Relaxed structures from a DFT study of these cases:
- bis(cyclopentadienyl)ruthenium adsorbed on a disordered RuO2 layer on Ru(0001), with 3.8 OH per nm² (a model of ruthenium's native oxide)
- the reaction RuCp2 → Ru(C5H5)* + C5H5* (RuCp2 = bis(cyclopentadienyl)ruthenium) on a disordered RuO2 layer on Ru(0001), with 3.8 OH per nm² (a model of ruthenium's native oxide)
- the reaction O-H* + RuCp2 → O-Ru(C5H5)* + CpH (RuCp2 = bis(cyclopentadienyl)ruthenium) on a disordered RuO2 layer on Ru(0001), with 3.8 OH per nm² (a model of ruthenium's native oxide)
- the reaction RuCp2 → C10H9Ru* + H* (by C-H scission; RuCp2 = bis(cyclopentadienyl)ruthenium) on a disordered RuO2 layer on Ru(0001), with 3.8 OH per nm² (a model of ruthenium's native oxide)

They can include metastable forms and reference structures, such as a clean host or a free molecule. Learned potentials proposed many of the starting structures, and made any amorphous part.

A slab (C10H16O35Ru92, net moment 4 μB), relaxed in r2SCAN+rVV10 with the first 25 atoms held:
153
Lattice="13.485 0 0 -6.7425 11.6784 0 0 0 30" pbc="T T F"
Ru 1.348 0.779 6
Ru 4.045 0.779 6
Ru 6.742 0.779 6
Ru 9.44 0.779 6
Ru 12.136 0.779 6
Ru 0 3.114 6
Ru 2.697 3.114 6
Ru 5.394 3.114 6
Ru 8.091 3.114 6
Ru 10.788 3.114 6
Ru -1.348 5.45 6
Ru 1.348 5.45 6
Ru 4.045 5.45 6
Ru 6.742 5.45 6
Ru 9.44 5.45 6
Ru -2.697 7.786 6
Ru 0 7.786 6
Ru 2.697 7.786 6
Ru 5.394 7.786 6
Ru 8.091 7.786 6
Ru -4.045 10.121 6
Ru -1.348 10.121 6
Ru 1.348 10.121 6
Ru 4.045 10.121 6
Ru 6.742 10.121 6
Ru 5.387 1.56 8.031
Ru 1.337 3.898 8.025
Ru 4.036 3.902 8.04
Ru 9.432 3.88 8.014
Ru -2.68 6.225 8.022
Ru -0.018 6.244 8.034
Ru -4.043 8.545 8.04
Ru -1.346 8.57 8.05
Ru 1.353 8.568 8.034
Ru 6.744 8.56 8.017
Ru -5.373 10.916 8.039
Ru -2.7 10.889 8.039
Ru 0.004 1.539 8.068
Ru 8.099 1.547 8.066
Ru 10.783 1.543 8.074
Ru 2.668 1.566 8.071
Ru -1.36 3.895 8.058
Ru 6.745 3.881 8.063
Ru 2.73 6.235 8.051
Ru 5.412 6.207 8.073
Ru 8.074 6.237 8.055
Ru 4.073 8.59 8.064
Ru -0.001 10.894 8.061
Ru 2.714 10.888 8.102
Ru 5.394 10.914 8.071
Ru 9.44 5.42 10.037
Ru 1.345 5.527 10.027
Ru 6.684 0.755 10.115
Ru 4.034 0.871 10.101
Ru 5.387 3.086 10.109
Ru 8.094 3.056 10.114
Ru 10.742 3.092 10.058
Ru -0.032 3.188 10.076
Ru 2.605 3.17 10.135
Ru 6.775 5.359 10.149
Ru -2.689 7.739 10.086
Ru 5.429 7.694 10.14
Ru -0.015 7.797 10.111
Ru 2.774 7.793 10.092
Ru 8.167 7.781 10.128
Ru 1.25 10.028 10.147
Ru -3.991 10.066 10.105
Ru 6.827 10.253 10.067
Ru 1.311 0.831 10.209
Ru 12.168 0.809 10.189
Ru 9.433 0.85 10.203
Ru -1.302 5.441 10.169
Ru 4.102 5.455 10.158
Ru -1.3 10.125 10.158
Ru 4.257 10.048 10.283
O 2.607 10.768 11.386
O -0.599 4.28 11.771
O -2.713 9.89 11.823
O 6.573 0.573 12.041
O 3.987 1.306 11.978
O 8.876 2.192 11.957
O 9.506 5.116 11.955
O 1.193 6.092 11.994
O 5.714 7.373 12.034
O 2.241 3.47 12.097
O 8.461 7.656 12.124
O 2.969 7.967 12.058
O 1.288 1.007 12.244
O 11.887 1.108 12.213
Ru 6.824 8.92 12.242
O 5.077 9.944 12.227
Ru 4.113 3.267 12.345
O 6.891 4.781 12.297
Ru -3.921 11.504 12.348
O 4.166 5.286 12.391
Ru 6.515 11.355 12.388
Ru 6.851 2.474 12.461
Ru -2.989 8.042 12.629
Ru -2.15 5.51 12.712
Ru -0.274 7.491 12.672
Ru 1.68 9.378 12.669
Ru -0.808 10.449 12.794
O -5.406 10.257 12.914
Ru 0.866 4.552 13.143
Ru 2.67 6.449 13.247
O 10.999 3.688 13.32
Ru 8.254 5.866 13.257
Ru 5.796 5.978 13.484
O 5.33 2.74 13.563
O -1.426 8.706 13.591
Ru 12.074 2.103 13.821
Ru 9.317 2.792 13.781
O -0.535 5.835 13.786
O -3.391 6.548 13.82
O 1.293 7.834 13.819
O 0.762 10.568 13.809
O -2.455 11.262 13.868
O 0.126 3.025 14.045
H 4.532 0.482 14.141
H 7.74 0.771 14.104
O 7.649 1.739 14.233
O 4.275 7.03 14.307
O 7.137 7.054 14.324
O 12.943 0.333 14.382
O 8.436 4.294 14.353
H 3.778 9.589 14.37
O 2.325 4.864 14.551
O 10.547 1.924 14.89
H 5.57 11.449 14.86
H 6.403 4.168 14.998
O 5.679 4.817 14.986
H 4.216 7.201 15.271
H 1.96 5.125 15.407
C 4.106 9.848 15.367
H 6.057 8.728 15.517
H 1.514 7.107 16.034
C 5.33 9.389 15.968
H 2.516 11.228 16.13
C 3.454 10.72 16.293
H 3.833 5.808 16.745
C 2.077 7.218 16.95
Ru 3.633 8.737 17.181
C 3.306 6.568 17.308
C 5.427 9.986 17.261
C 4.272 10.803 17.462
C 1.72 8.103 18.01
H 0.846 8.734 18.034
H 6.236 9.846 17.96
H 4.053 11.384 18.344
C 3.704 7.066 18.587
C 2.724 8.009 19.021
H 4.587 6.769 19.13
H 2.743 8.559 19.949

A slab (C10H16O35Ru92, net moment 5.7 μB), relaxed in r2SCAN+rVV10 with the first 25 atoms held:
153
Lattice="13.485 0 0 -6.7425 11.6784 0 0 0 30" pbc="T T F"
Ru 1.348 0.779 6
Ru 4.045 0.779 6
Ru 6.742 0.779 6
Ru 9.44 0.779 6
Ru 12.136 0.779 6
Ru 0 3.114 6
Ru 2.697 3.114 6
Ru 5.394 3.114 6
Ru 8.091 3.114 6
Ru 10.788 3.114 6
Ru -1.348 5.45 6
Ru 1.348 5.45 6
Ru 4.045 5.45 6
Ru 6.742 5.45 6
Ru 9.44 5.45 6
Ru -2.697 7.786 6
Ru 0 7.786 6
Ru 2.697 7.786 6
Ru 5.394 7.786 6
Ru 8.091 7.786 6
Ru -4.045 10.121 6
Ru -1.348 10.121 6
Ru 1.348 10.121 6
Ru 4.045 10.121 6
Ru 6.742 10.121 6
Ru 5.39 1.562 8.028
Ru 1.339 3.898 8.029
Ru 4.039 3.903 8.044
Ru 6.739 3.884 8.036
Ru 9.432 3.883 8.02
Ru -2.678 6.222 8.028
Ru -0.022 6.242 8.041
Ru -4.042 8.546 8.041
Ru -1.344 8.57 8.048
Ru 1.353 8.564 8.033
Ru 6.744 8.559 8.021
Ru -5.372 10.916 8.038
Ru -2.702 10.889 8.039
Ru 0.005 1.544 8.07
Ru 10.786 1.533 8.076
Ru 2.673 1.568 8.071
Ru 8.101 1.552 8.069
Ru -1.357 3.896 8.063
Ru 2.73 6.236 8.051
Ru 5.411 6.214 8.07
Ru 8.079 6.237 8.052
Ru 4.075 8.591 8.07
Ru -0.003 10.894 8.055
Ru 2.717 10.884 8.091
Ru 5.396 10.91 8.061
Ru 9.444 5.421 10.044
Ru 1.349 5.521 10.031
Ru 6.686 0.746 10.109
Ru 4.045 0.863 10.098
Ru 5.371 3.092 10.103
Ru 8.122 3.051 10.129
Ru 10.74 3.083 10.061
Ru -0.028 3.185 10.085
Ru 2.625 3.174 10.135
Ru 6.782 5.356 10.132
Ru -2.688 7.733 10.087
Ru 5.43 7.699 10.149
Ru -0.013 7.796 10.116
Ru 2.777 7.794 10.1
Ru 8.168 7.779 10.127
Ru 1.252 10.029 10.132
Ru -3.99 10.063 10.108
Ru 6.831 10.256 10.067
Ru 1.321 0.834 10.193
Ru 12.18 0.822 10.202
Ru 9.423 0.859 10.214
Ru -1.299 5.448 10.199
Ru 4.107 5.453 10.154
Ru -1.301 10.133 10.154
Ru 4.247 10.055 10.282
O 2.596 10.761 11.384
O 8.887 2.242 11.816
O -0.658 4.259 11.793
O -2.742 9.868 11.827
O 6.596 0.548 12.035
O 4.007 1.277 11.981
O 9.551 5.104 11.972
O 1.196 6.049 11.996
O 11.936 1.141 12.128
O 2.281 3.446 12.114
O 5.677 7.403 12.055
O 8.456 7.663 12.127
O 2.995 7.935 12.073
O 1.289 1.012 12.217
O 6.886 4.843 12.217
Ru 6.815 8.939 12.238
O 5.06 9.965 12.237
Ru 4.159 3.225 12.369
O 4.178 5.257 12.392
Ru 6.474 11.398 12.371
Ru -3.938 11.5 12.351
Ru 6.94 2.404 12.455
Ru -2.996 8.022 12.63
Ru 1.681 9.348 12.636
Ru -0.262 7.456 12.665
Ru -2.145 5.499 12.777
Ru -0.822 10.43 12.781
O -5.44 10.279 12.924
Ru 0.864 4.501 13.152
Ru 8.254 5.852 13.227
Ru 2.679 6.414 13.241
Ru 5.799 5.975 13.46
O 5.423 2.695 13.552
O -1.416 8.682 13.573
O 11.033 3.803 13.689
O -0.494 5.829 13.814
O -3.408 6.556 13.849
O 1.302 7.81 13.808
O 0.758 10.541 13.774
O -2.46 11.245 13.873
O 0.137 3.006 13.974
H 4.538 0.468 14.125
Ru 12.003 2.122 14.076
H 7.893 0.735 14.154
Ru 9.517 2.736 14.152
O 8.359 4.225 14.23
H 3.71 9.473 14.248
O 7.781 1.703 14.258
O 7.162 7.019 14.319
O 13.067 0.39 14.381
O 4.286 6.918 14.441
O 10.422 0.978 14.459
O 2.291 4.862 14.585
H 5.771 11.501 14.949
H 6.424 4.159 14.955
O 5.698 4.805 14.967
H 4.231 6.443 15.285
C 3.646 9.618 15.32
H 1.844 5.193 15.375
H 1.453 9.685 15.757
H 5.817 9.593 15.863
C 11.619 2.6 16.085
C 10.128 2.913 16.125
C 2.468 9.732 16.119
C 4.787 9.737 16.16
Ru 3.636 11.658 16.208
H -1.198 3.447 16.256
H 9.856 3.944 16.365
C 11.79 1.471 17.037
C 9.549 1.886 17.039
H 12.766 1.123 17.35
H 8.51 1.904 17.344
C 2.881 9.99 17.454
C 4.308 9.999 17.481
C 10.598 1.318 17.813
H 2.228 10.144 18.3
H 4.924 10.161 18.353
H 10.512 0.864 18.792

A slab (C10H16O35Ru92, net moment 4.1 μB), relaxed in r2SCAN+rVV10 with the first 25 atoms held:
153
Lattice="13.485 0 0 -6.7425 11.6784 0 0 0 30" pbc="T T F"
Ru 1.348 0.779 6
Ru 4.045 0.779 6
Ru 6.742 0.779 6
Ru 9.44 0.779 6
Ru 12.136 0.779 6
Ru 0 3.114 6
Ru 2.697 3.114 6
Ru 5.394 3.114 6
Ru 8.091 3.114 6
Ru 10.788 3.114 6
Ru -1.348 5.45 6
Ru 1.348 5.45 6
Ru 4.045 5.45 6
Ru 6.742 5.45 6
Ru 9.44 5.45 6
Ru -2.697 7.786 6
Ru 0 7.786 6
Ru 2.697 7.786 6
Ru 5.394 7.786 6
Ru 8.091 7.786 6
Ru -4.045 10.121 6
Ru -1.348 10.121 6
Ru 1.348 10.121 6
Ru 4.045 10.121 6
Ru 6.742 10.121 6
Ru 5.386 1.561 8.029
Ru 1.338 3.899 8.027
Ru 4.035 3.901 8.041
Ru 9.433 3.88 8.014
Ru -2.68 6.225 8.022
Ru -0.018 6.244 8.035
Ru -4.043 8.544 8.039
Ru -1.345 8.569 8.049
Ru 1.354 8.567 8.037
Ru 6.744 8.558 8.017
Ru -5.374 10.917 8.038
Ru -2.701 10.89 8.037
Ru 0.007 1.537 8.07
Ru 8.099 1.548 8.065
Ru 10.782 1.545 8.072
Ru 2.666 1.565 8.074
Ru -1.359 3.896 8.058
Ru 6.745 3.882 8.062
Ru 2.73 6.236 8.054
Ru 5.411 6.208 8.075
Ru 8.074 6.237 8.054
Ru 4.073 8.59 8.067
Ru 0 10.893 8.058
Ru 2.714 10.887 8.103
Ru 5.392 10.913 8.067
Ru 9.439 5.421 10.035
Ru 1.345 5.528 10.031
Ru 6.684 0.755 10.109
Ru 4.034 0.872 10.102
Ru 5.387 3.088 10.107
Ru 8.095 3.059 10.113
Ru 10.742 3.093 10.057
Ru -0.032 3.189 10.076
Ru 2.603 3.169 10.137
Ru 6.775 5.361 10.148
Ru -2.688 7.74 10.084
Ru 5.431 7.696 10.145
Ru -0.016 7.798 10.114
Ru 2.778 7.792 10.103
Ru 8.168 7.781 10.126
Ru 1.25 10.029 10.149
Ru -3.992 10.066 10.1
Ru 6.822 10.254 10.061
Ru 1.307 0.831 10.234
Ru 12.163 0.81 10.179
Ru 9.433 0.851 10.2
Ru -1.302 5.441 10.168
Ru 4.102 5.455 10.16
Ru -1.3 10.126 10.152
Ru 4.256 10.051 10.282
O 2.613 10.768 11.385
O -0.591 4.283 11.77
O -2.705 9.887 11.813
O 6.582 0.577 12.033
O 3.988 1.316 11.976
O 8.873 2.186 11.951
O 9.504 5.127 11.954
O 1.195 6.096 12
O 5.698 7.392 12.047
O 2.242 3.475 12.107
O 8.464 7.663 12.123
O 2.998 7.958 12.077
O 11.888 1.102 12.2
Ru 6.825 8.926 12.243
O 5.085 9.964 12.235
O 1.298 1.029 12.266
Ru 4.115 3.276 12.344
O 6.885 4.808 12.286
Ru -3.912 11.505 12.334
O 4.162 5.291 12.405
Ru 6.531 11.364 12.375
Ru 6.852 2.477 12.458
Ru -2.985 8.046 12.631
Ru -2.15 5.516 12.71
Ru -0.266 7.501 12.681
Ru 1.706 9.372 12.67
Ru -0.79 10.442 12.772
O -5.392 10.261 12.905
Ru 0.86 4.558 13.153
O 10.988 3.682 13.292
Ru 8.253 5.878 13.256
Ru 2.671 6.449 13.257
Ru 5.793 5.991 13.488
O 5.333 2.749 13.562
O -1.421 8.713 13.595
Ru 12.053 2.1 13.804
Ru 9.305 2.796 13.772
O -0.54 5.839 13.79
O -3.389 6.551 13.822
O 1.31 7.834 13.828
O 0.776 10.566 13.795
O -2.413 11.253 13.835
O 0.106 3.028 14.031
H 7.739 0.776 14.116
H 4.558 0.462 14.154
O 7.639 1.744 14.237
O 8.43 4.302 14.346
O 7.138 7.066 14.321
O 12.887 0.289 14.391
O 4.282 6.981 14.438
H 2.259 1.698 14.612
O 2.282 4.901 14.597
H 5.442 11.423 14.77
O 10.541 1.938 14.89
H -4.281 9.63 14.919
H 6.438 4.209 15.022
O 5.686 4.824 14.993
H 4.225 6.556 15.307
H 1.859 5.202 15.412
C 2.448 1.746 15.676
H 4.672 2.003 15.838
C -4.07 9.73 15.972
H -1.842 9.863 16.046
C 3.713 1.893 16.322
H 0.382 1.575 16.499
C -2.783 9.867 16.573
C 1.438 1.695 16.682
H 7.366 9.709 16.861
Ru 2.785 0.002 16.977
C -5.053 9.787 17.003
C 3.484 1.93 17.731
C 2.077 1.814 17.954
C -2.97 10.01 17.98
C -4.373 9.962 18.247
H 4.243 2.037 18.49
H -2.188 10.135 18.713
H 1.585 1.808 18.914
H -4.837 10.046 19.218

A slab (C10H16O35Ru92, net moment 2.6 μB), relaxed in r2SCAN+rVV10 with the first 25 atoms held:
153
Lattice="13.485 0 0 -6.7425 11.6784 0 0 0 30" pbc="T T F"
Ru 1.348 0.779 6
Ru 4.045 0.779 6
Ru 6.742 0.779 6
Ru 9.44 0.779 6
Ru 12.136 0.779 6
Ru 0 3.114 6
Ru 2.697 3.114 6
Ru 5.394 3.114 6
Ru 8.091 3.114 6
Ru 10.788 3.114 6
Ru -1.348 5.45 6
Ru 1.348 5.45 6
Ru 4.045 5.45 6
Ru 6.742 5.45 6
Ru 9.44 5.45 6
Ru -2.697 7.786 6
Ru 0 7.786 6
Ru 2.697 7.786 6
Ru 5.394 7.786 6
Ru 8.091 7.786 6
Ru -4.045 10.121 6
Ru -1.348 10.121 6
Ru 1.348 10.121 6
Ru 4.045 10.121 6
Ru 6.742 10.121 6
Ru 5.387 1.561 8.03
Ru 1.338 3.9 8.026
Ru 4.036 3.902 8.04
Ru 9.433 3.879 8.014
Ru -2.681 6.225 8.022
Ru -0.017 6.245 8.035
Ru -4.043 8.544 8.04
Ru 1.353 8.567 8.037
Ru 6.743 8.559 8.018
Ru -5.374 10.916 8.039
Ru -2.701 10.889 8.038
Ru 0.004 1.539 8.066
Ru 8.098 1.548 8.067
Ru 10.783 1.544 8.073
Ru 2.668 1.567 8.071
Ru -1.36 3.895 8.057
Ru 6.745 3.881 8.062
Ru 2.73 6.236 8.053
Ru 5.411 6.208 8.075
Ru 8.073 6.236 8.054
Ru -1.346 8.57 8.05
Ru 4.073 8.59 8.066
Ru -0.001 10.894 8.06
Ru 2.714 10.887 8.103
Ru 5.394 10.914 8.07
Ru 9.437 5.419 10.033
Ru 1.345 5.528 10.03
Ru 6.683 0.754 10.115
Ru 4.035 0.871 10.1
Ru 5.382 3.089 10.107
Ru 8.1 3.06 10.114
Ru 10.743 3.092 10.058
Ru -0.032 3.189 10.076
Ru 2.605 3.171 10.135
Ru 6.773 5.356 10.149
Ru -2.689 7.738 10.087
Ru 5.427 7.694 10.146
Ru -0.017 7.798 10.114
Ru 2.776 7.794 10.099
Ru 8.166 7.779 10.126
Ru 1.251 10.029 10.147
Ru -3.993 10.064 10.103
Ru 6.824 10.255 10.065
Ru 1.311 0.833 10.207
Ru 9.433 0.849 10.201
Ru 12.168 0.81 10.185
Ru -1.302 5.44 10.165
Ru 4.103 5.454 10.16
Ru -1.3 10.127 10.157
Ru 4.256 10.05 10.283
O 2.611 10.77 11.385
O -0.584 4.282 11.769
O -2.717 9.887 11.82
O 8.869 2.178 11.948
O 6.57 0.565 12.037
O 3.987 1.315 11.975
O 9.499 5.12 11.951
O 1.19 6.104 11.997
O 5.7 7.377 12.047
O 2.241 3.475 12.106
O 8.451 7.652 12.124
O 2.99 7.972 12.073
O 1.289 1.009 12.24
O 11.89 1.101 12.209
Ru 6.819 8.922 12.239
O 5.077 9.949 12.239
Ru 4.111 3.271 12.345
O 6.879 4.782 12.29
Ru -3.916 11.51 12.339
O 4.155 5.294 12.403
Ru 6.518 11.352 12.387
Ru 6.853 2.463 12.459
Ru -3 8.043 12.632
Ru -2.151 5.51 12.707
Ru -0.277 7.507 12.683
Ru 1.692 9.383 12.67
Ru -0.809 10.436 12.789
O -5.394 10.253 12.899
Ru 0.862 4.565 13.152
O 10.991 3.676 13.284
Ru 8.248 5.856 13.257
Ru 2.666 6.463 13.251
Ru 5.784 5.984 13.487
O 5.324 2.722 13.58
O -1.44 8.706 13.603
Ru 12.07 2.104 13.812
Ru 9.313 2.782 13.768
O -0.544 5.841 13.788
O -3.394 6.541 13.823
O 1.302 7.841 13.825
O 0.763 10.566 13.802
O -2.453 11.268 13.868
O 0.115 3.039 14.038
H 4.546 0.494 14.113
H 7.743 0.761 14.112
O 7.649 1.731 14.227
O 8.441 4.285 14.339
O 7.151 7.029 14.331
O 12.947 0.333 14.391
O 4.283 7.005 14.433
O 2.269 4.931 14.608
H 5.848 3.927 14.826
O 10.553 1.936 14.89
H 5.595 11.454 14.894
O 5.639 4.854 15.026
H -5.346 9.823 15.184
H 4.221 6.543 15.284
H 1.825 5.264 15.399
H 5.657 8.767 15.415
H 9.573 6.604 16.135
C 7.535 9.806 16.078
C 6.212 9.274 16.193
H 7.147 5.486 16.513
C 9.003 6.619 17.052
C 7.726 6.015 17.257
C -5.582 10.34 17.349
C 5.771 9.463 17.538
Ru 7.57 8.198 17.55
H -4.643 10.817 17.583
H 4.814 9.167 17.941
C -4.095 7.255 18.271
C 6.817 10.123 18.252
H -3.177 7.798 18.434
C 7.317 6.284 18.597
H 6.395 5.963 19.056
C 8.346 7.05 19.227
H 6.791 10.403 19.294
H 8.335 7.413 20.243

A slab (C10H16O35Ru92, net moment 4.6 μB), relaxed in r2SCAN+rVV10 with the first 25 atoms held:
153
Lattice="13.485 0 0 -6.7425 11.6784 0 0 0 30" pbc="T T F"
Ru 1.348 0.779 6
Ru 4.045 0.779 6
Ru 6.742 0.779 6
Ru 9.44 0.779 6
Ru 12.136 0.779 6
Ru 0 3.114 6
Ru 2.697 3.114 6
Ru 5.394 3.114 6
Ru 8.091 3.114 6
Ru 10.788 3.114 6
Ru -1.348 5.45 6
Ru 1.348 5.45 6
Ru 4.045 5.45 6
Ru 6.742 5.45 6
Ru 9.44 5.45 6
Ru -2.697 7.786 6
Ru 0 7.786 6
Ru 2.697 7.786 6
Ru 5.394 7.786 6
Ru 8.091 7.786 6
Ru -4.045 10.121 6
Ru -1.348 10.121 6
Ru 1.348 10.121 6
Ru 4.045 10.121 6
Ru 6.742 10.121 6
Ru 5.39 1.562 8.031
Ru 1.343 3.898 8.026
Ru 4.04 3.899 8.049
Ru 9.434 3.883 8.01
Ru -2.679 6.23 8.026
Ru -0.018 6.246 8.034
Ru -4.041 8.533 8.024
Ru 1.355 8.573 8.041
Ru 6.746 8.555 8.012
Ru -5.389 10.918 8.021
Ru -2.69 10.894 8.036
Ru 0.004 1.546 8.066
Ru 8.102 1.548 8.064
Ru 10.784 1.548 8.071
Ru 2.671 1.564 8.075
Ru -1.357 3.898 8.056
Ru 6.747 3.881 8.06
Ru 2.733 6.236 8.052
Ru 5.411 6.206 8.074
Ru 8.076 6.24 8.055
Ru -1.342 8.577 8.068
Ru 4.074 8.59 8.065
Ru -0.015 10.884 8.079
Ru 2.705 10.888 8.105
Ru 5.384 10.918 8.061
Ru 9.448 5.43 10.035
Ru 1.352 5.525 10.028
Ru -4.06 10.123 10.028
Ru 6.707 0.759 10.113
Ru 4.038 0.861 10.111
Ru 5.415 3.073 10.116
Ru 8.095 3.06 10.105
Ru 10.746 3.103 10.056
Ru -0.026 3.203 10.072
Ru 2.609 3.161 10.143
Ru 6.786 5.367 10.148
Ru 5.439 7.695 10.138
Ru -2.681 7.783 10.102
Ru -0.007 7.797 10.126
Ru 2.79 7.785 10.105
Ru 8.185 7.796 10.127
Ru 6.794 10.254 10.056
Ru 1.316 0.809 10.201
Ru 12.163 0.818 10.18
Ru 9.439 0.857 10.193
Ru -1.297 5.439 10.165
Ru 4.11 5.447 10.161
Ru 1.246 10.027 10.173
Ru -1.348 10.088 10.216
Ru 4.249 10.045 10.274
O 2.64 10.779 11.368
O -0.539 4.264 11.776
O 4.018 1.208 12.023
O 8.941 2.26 11.953
O 9.574 5.182 11.956
O 1.262 6.051 12.005
O 5.716 7.37 12.034
O 6.707 0.61 12.052
O 2.278 3.427 12.118
O 8.526 7.742 12.113
O 3.055 7.909 12.079
O -2.399 10.15 12.05
O 1.255 1.011 12.225
O 11.88 1.111 12.198
Ru 6.824 8.914 12.246
O 5.06 9.937 12.239
Ru -3.963 11.432 12.234
Ru 4.155 3.222 12.338
O 6.959 4.819 12.294
O 4.228 5.232 12.409
Ru 6.497 11.349 12.372
Ru 6.921 2.53 12.464
Ru -2.853 8.205 12.632
Ru -2.093 5.571 12.707
Ru -0.148 7.471 12.673
Ru 1.821 9.337 12.672
O -5.413 10.264 12.919
Ru -0.555 10.516 12.854
Ru 0.905 4.52 13.163
Ru 8.319 5.951 13.235
O 11.063 3.747 13.327
Ru 2.738 6.397 13.264
Ru 5.853 5.989 13.484
O 5.374 2.726 13.57
O -1.243 8.737 13.612
Ru 12.083 2.114 13.804
Ru 9.37 2.875 13.776
O -0.472 5.837 13.798
O -3.316 6.684 13.771
O 1.401 7.8 13.846
O 1.046 10.571 13.871
H 7.851 0.849 14.14
O 0.163 2.992 14.059
H 5.33 0.754 14.171
H 3.083 1.554 14.21
O 7.709 1.812 14.253
O 7.165 7.124 14.291
O -1.648 11.492 14.256
O 12.834 0.26 14.393
O 8.518 4.393 14.36
O 4.335 6.947 14.449
O 2.329 4.864 14.622
H 5.341 11.422 14.716
O 10.577 1.984 14.899
H 6.608 4.268 15.017
O 5.803 4.814 14.999
C 3.026 1.434 15.28
H 4.288 6.509 15.311
H 1.88 5.211 15.404
H 1.308 0.035 15.49
H -0.232 9.825 15.583
H -2.617 8.595 15.791
C 2.102 0.605 15.951
H 4.694 2.741 15.992
C 3.898 2.048 16.226
C -0.92 9.916 16.407
C -2.197 9.288 16.503
Ru -2.612 11.508 16.563
C 2.356 0.746 17.351
C 3.458 1.65 17.519
C -0.736 10.759 17.527
C -2.785 9.692 17.734
H 0.125 11.379 17.722
H 1.8 0.268 18.143
H -3.74 9.364 18.115
C -1.886 10.613 18.368
H 3.883 1.971 18.458
H -2.042 11.1 19.318

A slab (C10H16O35Ru92, net moment 4 μB), relaxed in r2SCAN+rVV10 with the first 25 atoms held:
153
Lattice="13.485 0 0 -6.7425 11.6784 0 0 0 30" pbc="T T F"
Ru 1.348 0.779 6
Ru 4.045 0.779 6
Ru 6.742 0.779 6
Ru 9.44 0.779 6
Ru 12.136 0.779 6
Ru 0 3.114 6
Ru 2.697 3.114 6
Ru 5.394 3.114 6
Ru 8.091 3.114 6
Ru 10.788 3.114 6
Ru -1.348 5.45 6
Ru 1.348 5.45 6
Ru 4.045 5.45 6
Ru 6.742 5.45 6
Ru 9.44 5.45 6
Ru -2.697 7.786 6
Ru 0 7.786 6
Ru 2.697 7.786 6
Ru 5.394 7.786 6
Ru 8.091 7.786 6
Ru -4.045 10.121 6
Ru -1.348 10.121 6
Ru 1.348 10.121 6
Ru 4.045 10.121 6
Ru 6.742 10.121 6
Ru 5.387 1.56 8.031
Ru 1.337 3.899 8.025
Ru 4.036 3.902 8.039
Ru 9.433 3.879 8.013
Ru -2.681 6.226 8.021
Ru -0.018 6.245 8.034
Ru -4.043 8.546 8.04
Ru 1.354 8.568 8.037
Ru 6.744 8.558 8.017
Ru -5.374 10.917 8.038
Ru -2.7 10.889 8.04
Ru 0.006 1.538 8.069
Ru 8.098 1.548 8.067
Ru 10.782 1.544 8.072
Ru 2.666 1.563 8.072
Ru -1.36 3.896 8.057
Ru 6.745 3.881 8.061
Ru 2.73 6.236 8.052
Ru 5.411 6.209 8.073
Ru 8.074 6.237 8.054
Ru -1.345 8.57 8.051
Ru 4.073 8.59 8.067
Ru -0.001 10.893 8.06
Ru 2.713 10.888 8.103
Ru 5.392 10.913 8.068
Ru 9.44 5.42 10.034
Ru 1.345 5.527 10.027
Ru 6.684 0.755 10.115
Ru 4.034 0.871 10.103
Ru 5.386 3.087 10.106
Ru 8.094 3.059 10.114
Ru 10.741 3.092 10.056
Ru -0.032 3.188 10.076
Ru 2.604 3.167 10.129
Ru 6.775 5.362 10.146
Ru -2.688 7.739 10.086
Ru 5.431 7.697 10.143
Ru -0.014 7.797 10.116
Ru 2.776 7.793 10.102
Ru 8.167 7.781 10.125
Ru 1.25 10.028 10.15
Ru -3.992 10.066 10.104
Ru 6.823 10.253 10.062
Ru 1.307 0.829 10.229
Ru 12.163 0.81 10.179
Ru 9.433 0.851 10.202
Ru -1.303 5.443 10.167
Ru 4.102 5.456 10.158
Ru -1.301 10.126 10.159
Ru 4.254 10.051 10.284
O 2.607 10.767 11.388
O -0.611 4.287 11.765
O -2.709 9.893 11.818
O 6.575 0.574 12.042
O 3.994 1.305 11.982
O 8.884 2.186 11.954
O 9.507 5.12 11.954
O 1.197 6.088 11.994
O 5.698 7.393 12.045
O 2.244 3.462 12.088
O 8.462 7.664 12.122
O 2.987 7.964 12.077
O 11.883 1.103 12.198
Ru 6.824 8.927 12.244
O 5.081 9.961 12.233
O 1.296 1.021 12.265
Ru 4.121 3.271 12.338
O 6.887 4.81 12.28
Ru -3.916 11.504 12.35
O 4.166 5.29 12.387
Ru 6.523 11.363 12.375
Ru 6.859 2.471 12.457
Ru -2.985 8.046 12.628
Ru -2.153 5.513 12.711
Ru -0.267 7.486 12.678
Ru 1.688 9.371 12.671
Ru -0.802 10.452 12.798
O -5.402 10.264 12.917
Ru 0.862 4.538 13.128
Ru 2.676 6.444 13.246
O 10.991 3.689 13.325
Ru 8.253 5.877 13.251
Ru 5.794 5.993 13.48
O 5.343 2.758 13.553
O -1.42 8.704 13.588
Ru 12.04 2.089 13.812
Ru 9.305 2.796 13.781
O -0.534 5.823 13.785
O -3.391 6.553 13.82
O 1.306 7.824 13.821
O 0.767 10.56 13.807
O -2.464 11.228 13.873
O 0.112 2.996 13.984
H 7.737 0.775 14.128
H 4.48 0.427 14.236
O 7.642 1.745 14.236
O 8.424 4.302 14.345
O 7.136 7.062 14.318
O 12.847 0.264 14.389
O 4.285 6.989 14.423
H 2.303 2.17 14.453
O 2.364 4.816 14.494
H 5.392 11.398 14.75
O 10.531 1.931 14.908
H 6.451 4.22 15.025
O 5.692 4.826 14.993
H 4.229 6.595 15.305
H 2.062 4.894 15.413
C 2.61 1.895 15.451
H 1.239 0.188 15.886
H 4.223 3.373 15.931
H -0.222 4.698 15.976
C 2.028 0.843 16.221
C 3.605 2.545 16.245
C 0.077 4.272 16.924
H -1.271 2.495 17.12
Ru 1.652 2.745 17.238
C 2.668 0.838 17.497
C 3.639 1.887 17.512
C -0.487 3.112 17.533
H 1.656 5.692 17.647
C 1.073 4.796 17.804
H 2.453 0.162 18.31
H 4.286 2.141 18.337
C 0.152 2.925 18.798
C 1.121 3.962 18.963
H -0.058 2.136 19.503
H 1.771 4.096 19.813
